Within rev-vdW-DF2, the band of the symmetric Si-O stretch of O bonded to two Si (mixed with the Si-C stretch of CH2 bonded to C and Si; skeletal bend at Si bonded to C and three O; one mode per cell) at the reacting site after the step O-H* + Si(nPr)(OMe)3 → O-Si(nPr)(OMe)2* + MeOH on OH-terminated α-cristobalite SiO2(101) with 4.9 single Si-OH groups per nm² (in-plane cell area of 1.6 nm²) (remark: not checked against measurements; the product may have lower forms; less sure, as it couples to atoms that were held) is found to have a per-cell infrared absorption intensity for light polarized normal to the surface of 2.9 km/mol.